cesium strontium dysprosium bromide CsSrDyBr₆ (P-31c) | r2SCAN+rVV10 | electron mass m* in the basal (ab) plane: 6.5 m_0 | conduction-band effective mass along c: 13 m_0
zinc tin oxide Zn₂SnO₄ (P4₁22) | r2SCAN meta-GGA | electron mass m* in the basal (ab) plane: 0.25 m_0 | conduction-band effective mass along c: 0.25 m_0; vs experimental value: Zn2SnO4 (Fd-3m): electron mass = 0.23 m_e